First-principles data

Compound & Space group & System & Theory & Remark & Result \\
\hline
NH2* + O* → NH* + OH* step on Sc/Si-terminated ScSi(010) in the c < a < b axis setting & - & - & rev-vdW-DF2 & this method missed its lab check & ΔE‡ from the separately adsorbed reactants 1.14 eV \\
Zr in place of one Si atom 2.3 Å below the Mo/Si-terminated tetragonal MoSi2(110) surface & - & Zr relaxes off the site & rev-vdW-DF2 & this method missed its lab check on pure metals; a host atom moved far off its site & E_f(Zr_Si) with respect to solid Zr and Si 1.35 eV; segregation energy E_seg with respect to the same type of site at a depth of 4.5 Å (negative if this site is favoured) -0.46 eV \\
tetragonal BaO3Ti & P4mm & Rh at the Ti position (Rh_Ti) & DD-RSH-CAM & the perfect host is probably unstable at 0 K; a charge may not be stable & no-phonon line energy for electron trapping by the defect in charge state 0 2.92 eV; reorganization energy for electron capture by the q = 0 defect 0.98 eV; mean phonon energy of the q → q − 1 electron-capture transition with q = 0 79 meV; Huang–Rhys factor S (lower bound, electron capture, q = 0) 12.3; classical barrier for nonradiative electron capture in the 0 charge state 0.96 eV; Eem (radiative e⁻ capture, initial charge 0) 1.94 eV \\
dissociation of adsorbed HCOOH into CHOH* and O* on Ru(0001) bearing 2.9 trimethylenemethane per nm² & - & 1.02 nm² cell, tmm: trimethylenemethane & harmonic transition-state theory on rev-vdW-DF2 & this method missed its lab check on clean surfaces' barriers; an adsorbed state may be short-lived; the barrier may be too high, as the path starts above the reactants' lowest state & 300 °C reverse rate constant per site at unit coverages, log10(k/s⁻¹) 2.5 \\
α-cristobalite SiO2 (101) with silanol number αOH = 4.9 nm⁻² (single silanols) & - & surface O atom (bonded to H and Si, and to Al of the adsorbate; donating an H bond to O; 0.1 Å below the adsorbate-free surface's top heavy atom) beside intact adsorbed AlEt2Cl, surface coverage 0.61 nm⁻² & HSE06 ΔSCF on r2SCAN+rVV10 geometries & its lab check passed, but had no case like this & binding energy Eb of the oxygen 1s level with respect to the vacuum level of the surface without adsorbates (calibrated to one measured line) 539.54 eV; O 1s binding energy shift relative to the substrate peak 1.59 eV \\
3C-SiC & F-43m & W on Si's site, 3C polytype, charge +1, spin 1/2, about D2d symmetry, nucleus: Si with 4 C at 1.88 to 1.89 Å, 6.18 Å from the atom with the most spin, mean of 8 alike & DFT-HSE06 & the isotropic part lacks core polarization & smallest-magnitude principal value of the ²⁹Si hyperfine tensor -1.89 MHz; intermediate-magnitude principal value of the ²⁹Si hyperfine tensor -1.89 MHz; largest-magnitude principal value of the ²⁹Si hyperfine tensor -2.34 MHz \\
protonolysis intermediate (Pt(CH3O)F5 + CH3OH → Pt(CH3O)2F4 + HF, gas phase) & - & triplet, whose only reacting bonds are the old Pt-F and the new H-F & ωB97X-D3(BJ) & - & length of the additional F-H bond between the two reactants 1.58 Å; MBO of the extra F–H bond between the two reactants 0.15; total Hirshfeld charge of the reactant 1 fragment -0.25 e; net unpaired spin population on the atoms from the first reactant 0.97 \\
Ge(100)-(2×1):H with one H per dimer atom & - & etch step (*Ge)2(*GeH)Ge(OCH3) + HF(g) → (*Ge)2GeF(OCH3) + *GeH2 (HF breaking the Ge-Ge dimer bond), A_cell = 1.28 nm² & r2SCAN+rVV10 & - & new Ge-F bond length in the product 1.77 Å; new Ge-H bond length in the product 1.52 Å \\